Q: What does rev-vdW-DF2 give for an ordered monolayer of the carboxylic acid C8H8O2 (R-COOH → RCOO* + ½ H2, R = benzyl) on bare Ta(110) (remark: this kind of calculation missed its lab check; at one density or more, a carboxylate has bent over, and binds through its carbon too)?
A: The most favourable monolayer density in terms of energy per molecule (of 3.72, 4.35 and 5.21) is 3.72 molecules/nm².

Task: estimate the r²SCAN+rVV10 on rev-vdW-DF2 geometries result for an ordered monolayer of the carboxylic acid C9H18O2 (R-COOH → RCOO* + H*, R = octyl, H* on a surface anion) on bare α-Al2O3(1-102) (remark: this kind of calculation missed its lab check).
Answer: packing density with the lower energy per molecule (2.74 vs. 4.11) 4.11 molecules/nm²

Task: estimate the BEEF-vdW on rev-vdW-DF2 geometries result for an ordered monolayer of the sulfonic acid C10H5F17O3S (R-SO3H → RSO3* + H*, R = 1H,1H,2H,2H-perfluorodecyl, H* on a surface anion) on adsorbate-free rutile-type TiO$_{2}$(110) (remark: this kind of calculation missed its lab check; sensitive to the slab's thickness).
Answer: most favourable monolayer density in terms of energy per molecule (of 2.09, 2.61 and 3.49) 2.09 molecules/nm²

Task: estimate the BEEF-vdW on rev-vdW-DF2 geometries result for an ordered monolayer of the amine C6H7N (R-NH2 → RNH2*, R = phenyl) on bare W(110) (remark: this kind of calculation missed its lab check; at one density or more, a ring has leant over, and binds through its carbons).
Answer: most favourable monolayer density in terms of energy per molecule (of 3.54, 4.04 and 4.72) 4.04 molecules/nm²

Q: What does optB88-vdW on rev-vdW-DF2 geometries give for an ordered monolayer of the carboxylic acid C12H24O2 (R-COOH → RCOO* + ½ H2, R = undecyl) on clean Rh(111) (remark: this kind of calculation missed its lab check)?
A: The most favourable monolayer density in terms of energy per molecule (of 4.02, 4.6 and 5.36) is 4.02 molecules/nm².

Q: What does rev-vdW-DF2 give for an ordered monolayer of the alcohol C4H10O (R-OH → RO* + H*, R = butyl, H* on a surface anion) on adsorbate-free GaN(10$\bar{1}$0) (remark: this kind of calculation missed its lab check)?
A: The most favourable monolayer density in terms of energy per molecule (of 2.43, 3.04 and 4.06) is 3.04 molecules/nm².

Task: estimate the r²SCAN+rVV10 on rev-vdW-DF2 geometries result for an ordered monolayer of the amine C4H11N (R-NH2 → RNH2*, R = butyl) on clean Au(111) (remark: this kind of calculation missed its lab check; without the herringbone reconstruction; at one density or more, not every molecule is bonded to the surface).
Answer: most favourable monolayer density in terms of energy per molecule (of 3.92, 4.58 and 5.49) 3.92 molecules/nm²

Q: What does optB88-vdW on rev-vdW-DF2 geometries give for an ordered monolayer of the amine C18H39N (R-NH2 → RNH2*, R = octadecyl) on clean Pt(111) (remark: this kind of calculation missed its lab check)?
A: The most favourable monolayer density in terms of energy per molecule (of 3.75, 4.28 and 5) is 3.75 molecules/nm².

Task: estimate the rev-vdW-DF2 result for an ordered monolayer of the phosphonic acid C12H27O3P (R-PO(OH)2 → RPO3H* + ½ H2, R = dodecyl) on adsorbate-free ZrN(100) (remark: this kind of calculation missed its lab check).
Answer: most favourable monolayer density in terms of energy per molecule (of 3.18, 3.82 and 4.77) 3.82 molecules/nm²

Q: What does r²SCAN+rVV10 on rev-vdW-DF2 geometries give for an ordered monolayer of the thiol C11H24OS (R-SH → RS* + ½ H2, R = 11-hydroxyundecyl) on bare RuAl(110) (remark: this kind of calculation missed its lab check; r2SCAN+rVV10's magnetism here may be an artefact)?
A: The most favourable monolayer density in terms of energy per molecule (of 3.19, 3.99 and 5.32) is 3.99 molecules/nm².

Q: What does r²SCAN+rVV10 on rev-vdW-DF2 geometries give for an ordered monolayer of the thiol C12H26S (R-SH → RS* + ½ H2, R = dodecyl) on bare Ti(0001) (remark: this kind of calculation missed its lab check; r2SCAN+rVV10's magnetism here may be an artefact; at one density or more, without spin, though the layer may be magnetic)?
A: The most favourable monolayer density in terms of energy per molecule (of 3.85, 4.49 and 5.39) is 3.85 molecules/nm².

Q: What does optB88-vdW on rev-vdW-DF2 geometries give for an ordered monolayer of the phosphonic acid C2H7O3P (R-PO(OH)2 → RPO3H* + H*, R = ethyl, H* on a surface anion) on adsorbate-free rutile-type SnO$_{2}$(110) (remark: this kind of calculation missed its lab check; sensitive to the slab's thickness; at one density or more, not every molecule is bonded to the surface; at one density or more, a proton has passed between the heads, so the equation gives their average form; at one density or more, protons moved, so the layer isn't quite the equation's product)?
A: The most favourable monolayer density in terms of energy per molecule (of 2.33, 3.11 and 4.66) is 2.33 molecules/nm².